First-principles data

Crystal  Space group  Case  Theory  Remark  Result
Cs3PtH5  P4/mbm  Ag substituting for Pt, 1 in 4  r2SCAN meta-GGA  -  a-axis lattice constant 8.134 Å; lattice parameter c 6.360 Å; average of the 4 shortest interatomic distances from the doping site 1.773 Å; relative change in volume per atom 1.464 %
orthorhombic Bi2CdBa2  Cmc21, No. 36  -  r2SCAN meta-GGA  -  electron band mass 0.07 m_e
stannite Cu2CdSnS4  I-42m  Mo substituting for Sn, 1 in 5  mBJ  -  total spin magnetic moment of the cell 2 Bohr magnetons; largest single-site spin moment (m_max) 1.524 Bohr magnetons
(100) tetragonal Ga2Co5Mn surface  I4/mmm, No. 139  4.0 Å thin film  r2SCAN meta-GGA  -  E_surf 1.75 J m⁻²
MoNi2Si3  R3m  Sb substituting for Si (site 2 of 3), 1 in 12  optB88-vdW  -  density of states N(E) averaged over approximately E_F ± 0.4 eV 0.517 states/eV per atom
cubic Sn3Y4  I-43d, No. 220  neutral antisite Sn on the Y sublattice (Sn_{Y}), Y-rich limit, 28-atom supercell  PET-OMat-S (machine-learned potential)  -  formation energy E_f 3.55 eV
(10-10) rhombohedral HfScP2 surface  R-3m, No. 166  5.3 Å thin film  PET-MAD-S 1.6 (machine-learned potential)  -  E_surf 2.02 J m⁻²
NbRuCoAg  Pmmm  Pt substituting for Ru, 25% Pt  HSE06 hybrid DFT  -  density of states N(E) averaged over approximately E_F ± 0.4 eV 0.451 states/eV per atom; spin polarization ratio near the Fermi energy 19.50 %; total spin magnetic moment of the cell 6.074 Bohr magnetons; largest single-site spin moment (m_max) 1.978 Bohr magnetons
monoclinic MnGeS4  C2/m, No. 12  isolated sheet, number of layers: 2  r2SCAN+rVV10  -  WF 6.48 eV
Cr2B  Fddd  -  PET-OMat-S (machine-learned potential)  -  formation energy per atom -0.38 eV atom⁻¹
CaAu2Al  R-3m  -  DFT-LDA  -  density of states N(E) averaged over approximately E_F ± 0.4 eV 0.452 states/eV per atom
K2CdGeSe4  I-42m  -  PET-OMat-S (machine-learned potential)  -  C44 6.49 GPa; Poisson's ratio ν_H in the Hill approximation 0.287; longitudinal sound speed in the polycrystalline material 2.854 km/s; aggregate shear-wave velocity V_S 1.559 km/s; Θ_D (elastic) 168.2 K
TaV2SnS8  P2/m  Al substituting for V (site 2 of 2), 1 in 4  DFT-LDA  doubtful: it includes the strain energy of another functional's geometry  ΔE_sub 0.00 eV
rhombohedral Cu5NiPt2  R3m, No. 160  -  EAM (force field)  -  G_H 44.29 GPa; polycrystalline Young's modulus (Hill) 120.8 GPa; C11 228.1 GPa; C12 122.6 GPa; C13 96.94 GPa; C33 239.9 GPa
InSe2  C2/m  sheet, 2 layers  HSE03  -  ionization potential (IP) 5.94 eV
(100) monoclinic Pd8MnV2 surface  C2/m, No. 12  13.2 Å thin film  HSE06 hybrid DFT  doubtful: the cells may be in different spin or electronic states, so their differences needn't come from the stated change  WF 3.94 eV